{"formula": "Fr3CsBrCl3", "sg": "Amm2", "xc": "GGA-PBEsol", "bulk modulus [GPa]": 14}
{"formula": "tetragonal RuTi3Al4", "sg": "P4/mmm", "xc": "GGA-PBEsol", "bulk modulus [GPa]": 139}
{"formula": "cubic V2WFe", "sg": "Fm-3m", "xc": "r²SCAN", "bulk modulus [GPa]": 250}
{"formula": "cubic Lu3SnC", "sg": "Pm-3m", "xc": "r²SCAN", "bulk modulus [GPa]": 97}